First-principles data

Cs3PtO4 [I4/mmm] / DFT (r2SCAN) / N(E) within ~0.2 eV of EF 1.472 states/eV per atom
Co2Pt2Cu [Imm2], (010) surface, 5.4 Å film / hybrid DFT (HSE06) (remark: doubtful: it includes the strain energy of another functional's geometry) / surface energy γ 1.67 J m-2
HgZnS2, (110) film, about 8 Å thick (on the ordered crystal's own axes), with Te for the outermost S / DFT-PBEsol / electron affinity 3.93 eV
Li₄BaBi₂(101̄0) slab [R3̄m], 7.0 Å thin film / hybrid DFT (HSE06) (remark: doubtful: the cells may differ in a second way, such as a distortion that only some of them made, so their differences needn't come from the stated change) / computed min. direct gap 0.251 eV
FeCo₄Pt [P6/mmm] / DFT (r2SCAN) / atomic volume 11.9 Å3/atom
Sr₂PdGa₃ [P6̄m2] / hybrid DFT (HSE06) (remark: doubtful: it includes the strain energy of another functional's geometry) / formation energy -0.61 eV per atom
KTcO₃(0 0 1) slab [P2₁/m], 13.0 Å thin film / hybrid DFT (HSE06) / computed min. direct gap 2.588 eV
zinc-blende InSb [F-43m], Ti substituting for In, 1 in 16 / DFT-PBEsol (remark: doubtful) / substitution energy 0.86 eV
BaAgSbSe₃(0 1 0) slab [P2₁/m], 12.7 Å thin film / DFT (r2SCAN) (remark: doubtful: it includes the strain energy of another functional's geometry) / surface energy γ 0.43 J m-2
ZrSn3O8 [Immm] / hybrid DFT (HSE06) / formation energy -2.18 eV per atom
ScTiCo₂(1 1 0) slab [P4/mmm], 4.2 Å thin film / rMS-RPBEl (remark: doubtful: it includes the strain energy of another functional's geometry) / surface energy γ 1.90 J m-2
TiPd₇(1 0 0) slab [I4/mmm], 3.9 Å thin film / DFT (r2SCAN) / average nearest-neighbour interatomic distance 2.551 Å / slab thickness between the outermost nuclei 3.075 Å / smallest interatomic separation 2.438 Å